Calculated properties

MeOH adsorbed on β-Si3N4(0001) with 6.0 F and 6.0 NH per nm², coverage 0.67 per nm², intact | r²SCAN+rVV10 | q_ads (Bader, net) 0.02 e | E_vac(after adsorption) − E_vac(before adsorption) -0.35 eV
BCC W(110) to CsCl-type RuAl(110) contact, listed from the bottom up, matched at 11:6 surface cells, strained by up to 0.9%, each crystal's close-packed rows turned from the last one's by 9° | PBEsol + Landauer transport (remark: the same calculation in r2SCAN missed its lab check on sharp joins of pure metals; an idealized interface) | areal resistance 1.44 fΩ m² | mean electron reflectance for upward incidence from the lower W 52.9 % | average reflection probability of electrons arriving from the overlying RuAl 68.9 % | Landauer conductance per unit cross-sectional area 0.4235 ×10¹⁵ S/m²
amorphous In-Ga-Zn oxide (In:Ga:Zn = 5:1:6), O atom (bonded to 2 In, 1 Ga and 1 Zn; 3.80 Å from the defect) at interstitial H (charge -1; as H on metal; nearest metals In at 2.1 Å, In at 2.2 Å, In at 2.2 Å, In at 2.9 Å and Zn at 2.9 Å) | HSE06 on r²SCAN geometries (remark: such values missed their lab check; a learned potential made the glass; usually not the lowest form at this charge) | ¹⁷O C_Q 1.25 MHz
cubic ordered In₀.₇₅Al₀.₂₅As (P4̄3m), P substitutional on Al, an ordered alloy | hybrid DFT (HSE06) (remark: a charge may not be stable) | FWHM at room temperature of the luminescence from hole capture by a centre of charge +1 0.26 eV
bare a-InGaZnO₄, reaction SiH2Cl2 → SiH2Cl* + Cl* (dissociative adsorption), 1.16 nm² cell | HSE06-D3(BJ)//r²SCAN+rVV10 (remark: not checked against measurements; one patch of a glass that a learned potential made) | energy of reaction from isolated reactants to product -2.79 eV | reaction energy (from the separated reactants to the product, at the best site found) -3.07 eV
gas-phase reaction Ge(allyl)Cl3 → GeCl3 + allyl | a collision-limit estimate on r²SCAN-D4//PBE0-D3(BJ) (remark: not checked against measurements) | maximum possible log10 k∞ at 200 °C, k∞ in s⁻¹ -6.2 | maximum possible log10 k∞ at 300 °C, k∞ in s⁻¹ -1.8 | maximum possible log10 k∞ at 400 °C, k∞ in s⁻¹ 1.3
alpha-quartz silicon dioxide, Y substitutional on Si, charge +1, spin 1, about C1 symmetry, nucleus: Y with 7 O at 1.99 to 2.74 Å, part of the defect, 3.24 Å from the atom with the most spin | PBEsol on HSE06 geometries (remark: a lower, rearranged state exists; the isotropic part lacks core polarization) | A_iso(⁸⁹Y) 3.23 MHz | anisotropic ⁸⁹Y hyperfine parameter b (A∥ = a + 2b) -0.07 MHz
diamond cubic silicon, Cl substitutional, charge +2, spin 1/2, about C2v symmetry, nucleus: Si with 4 Si at 2.35 to 2.36 Å, 5.68 Å from the atom with the most spin, mean of 2 alike | r²SCAN on HSE06 geometries (remark: the isotropic part lacks core polarization) | isotropic HFCC of ²⁹Si -12.0 MHz | axial component b of the ²⁹Si hyperfine tensor (A∥ = a + 2b) -0.61 MHz